DFT results

SiOCH, modeled as methylated amorphous SiO2 with 2.8 Si-CH3 and 1.4 OH per nm², reaction O-H* + Ru(EtCp)2 → O-Ru(EtCp)* + EtCpH (Ru(EtCp)2 = bis(ethylcyclopentadienyl)ruthenium) at a full inhibitor layer of butyl(dimethylamino)dimethylsilane (bound by SiMe2(nBu)(NMe2) + H* → SiC6H15* + C2H7N; 0.7 per nm²), supercell area 1.45 nm², p_gas = 10 Pa by transition-state theory on r2SCAN+rVV10 (remark: not checked against measurements; one patch of a glass that a learned potential made; the slab may have a lower form; with estimated vibrations) -> activation energy of the reaction from the adsorbed state, from the local Arrhenius slope at 250 °C 2.58 eV, log10 of the prefactor of the reaction from the adsorbed state in s⁻¹ at 250 °C 13.2, common logarithm of the forward reaction rate coefficient (per second, from the adsorbed state) at 250 °C -11.7, log10 of the backward rate constant (s⁻¹) at 250 °C 6.7, activation energy from the local Arrhenius slope for gaseous product desorption at 250 °C 1.53 eV, log10 of the prefactor of desorption of the gaseous product in s⁻¹ at 250 °C 19.2
TiH(NH2)Cl(a) → Ti(NH2)Cl(a) + H(a) on TiN(100)-N/Ti by optB88-vdW//rev-vdW-DF2 (remark: this method puts whole depositions too far uphill) -> reaction energy for separately adsorbed reactants and products 0.82 eV
an O vacancy with added F near the interface of amorphous HfO2 on amorphous In2O3, 1.3 Å into the amorphous In2O3 from interface 1 by HISS (remark: one site in one model; shallow levels aren't counted) -> stable defect charge from VBM to CBM of amorphous In2O3 1 e
reaction CHC* → C2* + H* on Si-terminated ZrSi2(021) (axes c < a < b) by harmonic transition-state theory on rev-vdW-DF2 (remark: this method missed its lab check on barriers) -> log10 k_fwd (s⁻¹) at 200 °C 1.3, log10 k_fwd (s⁻¹) at 300 °C 3.4, log10 k_fwd (s⁻¹) at 400 °C 4.9, log10 of the backward rate constant in site⁻¹ s⁻¹ at 300 °C and unit coverages 2.0
gaseous Ge(SMe)3, name: tris(methanethiolato)germanium by ωB97M-V//ωB97X-D3(BJ) (remark: not checked against measurements) -> adiabatic ionization energy 6.26 eV
reactant complex of the gas-phase ligand exchange Ru(C2H5)Cp(CO)2 + Al(CH3)3 → Ru(CH3)Cp(CO)2 + Al(C2H5)(CH3)2, singlet state by r2SCAN-D4//ωB97X-D3(BJ) (remark: not checked against measurements) -> H_rel (298 K, separated reactants as zero) -15.6 kJ/mol
bare (111)-oriented rhodium surface, C atom (in C5H5; bonded to H and 2 C, and to Rh of the surface; one of 5 alike) of the adsorbed product of the step RuCp2 → Ru(C5H5)* + C5H5*, adsorbed at a surface density of 1.01 × 10¹⁴ per cm² by PBEsol ΔSCF on r2SCAN+rVV10 geometries (remark: its lab check passed, but had no case like this; the product may have lower forms) -> C 1s core-level binding energy (CLBE, Fermi-level reference, aligned to one measured peak) 284.31 eV
isolated neutral Ne–Ir diatomic system, minimum-energy electronic state among those found by scalar-relativistic r2SCAN -> relative energy E_rel of the second-lowest vs. the lowest electronic configuration found at 0.3 Å 0.60 eV, relative energy E_rel of the second-lowest vs. the lowest electronic configuration found at 0.35 Å 0.47 eV, relative energy E_rel of the second-lowest vs. the lowest electronic configuration found at 0.4 Å 0.23 eV, relative energy E_rel of the second-lowest vs. the lowest electronic configuration found at 0.45 Å 0.25 eV, relative energy E_rel of the second-lowest vs. the lowest electronic configuration found at 0.6 Å 0.40 eV, relative energy E_rel of the second-lowest vs. the lowest electronic configuration found at 0.7 Å 0.44 eV
Mo (110), bare, MoO2Cl2 adsorbed on a full inhibitor layer of isopropanol (bound by iPrOH → C3H7O* + ½ H2; 3.9 per nm²), less one molecule per cell,, surface cell area 1.54 nm² by transition-state theory on r2SCAN+rVV10 (remark: not checked against measurements; the inhibitors move aside, over an unknown barrier; with estimated vibrations) -> Arrhenius activation energy for molecular desorption (400 °C) 4.42 eV, lg(A/s⁻¹) for desorption of the undissociated molecule, T = 400 °C 18.2, log10(k_des/s⁻¹) for molecular desorption at 250 °C -24.5, log10(k_des/s⁻¹) for molecular desorption at 400 °C -14.9, log10(k_des/s⁻¹) for molecular desorption at 550 °C -8.9
interstitial O in a stack of amorphous HfO2 between W(110) electrodes, 2.2 Å from the electrode's outer plane at interface 2, 8.8×10¹³ per cm² by r2SCAN (remark: one site in one model; includes another atom's leaving its site) -> Bader electron transfer from the defect to the electrode -0.94, nearest-neighbor distance of the O atom, to Hf 2.02 Å, Bader effective charge of the O atom (negative = electrons gained) -1.32 e
step in which adsorbed CHCH(O)CHC and adsorbed O react to give adsorbed CCHCH(C)O and adsorbed OH on Ru(0001) by r2SCAN+rVV10//rev-vdW-DF2 (remark: the same calculation in rev-vdW-DF2 missed its lab check) -> E_a relative to separately adsorbed reactants 1.72 eV
InCl3 on hydroxylated anatase TiO2(001) with 4.7 terminal OH per nm², adsorbed as the whole molecule, 0.78 per square nanometre by r2SCAN+rVV10 (remark: the real surface's reconstruction is left out) -> shortest bond length between an In atom of the adsorbate and an O atom of the surface 2.13 Å, shortest H-bond distance r(H···Cl), surface O-H donor 2.28 Å, largest In-Cl bond length change upon adsorption 0.052 Å
amorphous oxide with a metal composition of In:Ga:Zn = 1:3:2, Zn atom (neighbours O at 1.90, 1.96, 2.02, 2.10 and 2.13 Å; nearest metal Ga at 2.73 Å; 3.67 Å from the defect) at interstitial H (charge 0; as H on metal; nearest metals Zn at 1.6 Å, In at 2.2 Å, Ga at 2.5 Å, Ga at 3.1 Å and Ga at 3.2 Å) by r2SCAN (remark: a learned potential made the glass; the structure isn't a minimum in HSE06; the isotropic part lacks core polarization; this form is never the stable one in HSE06) -> isotropic ⁶⁷Zn hyperfine coupling constant -31.7 MHz, smallest-magnitude principal component of the zinc-67 hyperfine interaction -15.8 MHz, intermediate-magnitude principal component of the zinc-67 hyperfine interaction -34.0 MHz, largest-magnitude principal component of the zinc-67 hyperfine interaction -45.4 MHz
amorphous Al2O3 with 7.2 F per nm², surface Al atom (bonded to F and 3 O; 1.6 Å below the adsorbate-free surface's top heavy atom) beside intact adsorbed H2O, coverage 0.90 per nm² by PBEsol ΔSCF on r2SCAN+rVV10 geometries (remark: its lab check passed, but had no case like this; one small patch, and a learned potential made the glass; the surface is metastable, as it has a lower form; a bond of the surface opens) -> ΔE_B(Al 2p3/2) relative to the substrate line -0.10 eV
P substituting for Al at the coincidence interface of RhAl(110) with O-terminated α-quartz SiO2(0001), one solute atom per 1.25 nm², matched at 10:6 surface cells, rotated by 0°, SiO2 strained by 0.9% and -1.1% by RPBE (remark: not checked against measurements; an idealized interface, with no sites tried inside the SiO2; the partner has distorted) -> energy change on moving the solute from a substitutional site in bulk RhAl to the most stable segregation site -1.55 eV
gaseous BH(OH)⁺, singlet, cation of: hydrido(hydroxo)boron by ωB97X-D3(BJ) -> ZPE correction 0.646 eV, minimum harmonic frequency ω_min 213 cm-1, largest harmonic wavenumber 3812 cm-1